Calculations on ordered In2Si1.5Ge0.5O7 in R-3m with G0W0+BSE yield a reflectance at 589 nm of 11.38 % and a refractive index at 589 nm of 2.018. Calculations on CdZn6Se7 in R3m (-0.75% biaxial strain parallel to (0001)) with HSE06 hybrid DFT yield a volume of 24 Å³/atom. Calculations on AgInSiSe4 in I-4 with DFT (PBEsol) yield a hole mass (harmonic mean over directions) of 0.349 m_e, a shear modulus (Hill average) of 19.26 GPa, a Young's modulus (Hill average) of 48.85 GPa, an elastic constant C11 of 52.17 GPa and an elastic constant C12 of 27.52 GPa. Calculations on SrTa2P2O11 in Cm with PET-MAD-S 1.6 (machine-learned potential) yield a volume of 14 Å³/atom. Calculations on Hf4Mo in Fmmm with PET-OMAD-S (machine-learned potential) yield a lowest optical phonon at the zone centre (negative if imaginary) of -62.95 cm⁻¹. With r2SCAN+D3(BJ), we obtain for germanium(IV) chloride (GeCl4) in I-42m (under 6 GPa pressure) (remark: doubtful) a hole mass (harmonic mean over directions) of 1.485 m_e. With DFT (PBEsol), we obtain for ordered Rb1.5KLi0.5P in R-3m an elastic Debye temperature of 182.0 K. Calculations on Cu2MgCl4 in Aem2 (under 1 GPa pressure) with r2SCAN0 yield a theoretical band gap of 3.9 eV. Calculations on Y6TaO12 in R-3 with OFR2 yield a density of states within about 0.4 eV of the Fermi level of 0.556 states/eV per atom. With DFT (PBEsol), we obtain for Fe2V2O7 in C2/c a theoretical band gap of 0.0 eV. With AM05, we obtain for CsPbInBr5Cl in P1 (under 1.5 GPa pressure) a hole mass (harmonic mean over directions) of 1.420 m_e. With DFT (PBEsol), we obtain for FeRh4AuGa2 in P4/mmm (+3% (001) biaxial strain, out-of-plane dimension fixed) a density of states within about 0.2 eV of the Fermi level of 0.702 states/eV per atom, a spin polarisation near the Fermi level of -13.76 %, a largest spin moment on one atom of 3.153 μB, a magnetocrystalline anisotropy (positive for an easy axis) of 0.074 meV/atom, a magnetocrystalline anisotropy per volume (positive for an easy axis) of 0.803 MJ/m³ and an orbital moment of the most magnetic element of 0.067 μB. With GFN1-xTB (tight binding), we obtain for ZrWS3Se in Pm (remark: doubtful: it relaxed to a cell whose proportions differ from the given one's by over 8%) a volume of 20 Å³/atom. With r2SCAN meta-GGA, we obtain for La5Y3Sb8 in R-3m (+2.25% biaxial strain parallel to (0001)) a volume of 34 Å³/atom. With r2SCAN meta-GGA, we obtain for ScMnF5 in C2/c a net moment of 0.7 μB/atom. When Sc2O3 (Ia-3) is measured, the band gap is 6.0 eV (approximate). Calculations on Gd2S3-type scandium(III) oxide in Pnma with GW (G0W0 from r2SCAN) yield a theoretical smallest direct gap of 4.290 eV. With DFT (PBEsol), we obtain for ordered Cd0.5Hg0.5Se0.5Te0.5 in P4/nmm a volume of 25 Å³/atom. With OFR2, we obtain for MoRh in P4/mmm a volume of 14 Å³/atom. With MS-B86bl, we obtain for Nb4Fe5Ge in P4/mmm (remark: doubtful: it includes the strain energy of another functional's geometry) an energy of formation of -0.1 eV/atom. Calculations on ZrFe5B2 in Immm (spin-restricted) with DFT-LDA yield a volume of 10 Å³/atom. Calculations on ZrVW in Imma with LAK yield a theoretical band gap of 0.0 eV. With HSE06 hybrid DFT, we obtain for YSc2GaC in P4/mmm (using the YSc2AlC cell parameters) a bulk modulus of 92 GPa. With BLYP, we obtain for HfNbMo2N4 in P3m1 a theoretical band gap of 0.0 eV. With SevenNet-0 (machine-learned potential), we obtain for Co3PO7 in R3m (remark: not the ground state) a volume of 12 Å³/atom.